Computed values

## Ni2FeSbO6 (R3)
r2SCAN+U and HSE06 results
position of the strongest infrared absorption band: 421 cm⁻¹
intensity of the strongest IR band: 1614 km/mol
total infrared intensity: 7272 km/mol
highest polar LO phonon frequency: 713 cm⁻¹

## CoSr3ON2 (P4/mmm, #123), for T = 300 K
r2SCAN meta-GGA results
frequency ω at which the normalized cumulative κ_L reaches 50%: 73 cm⁻¹
frequency ω at which the normalized cumulative κ_L reaches 90%: 160 cm⁻¹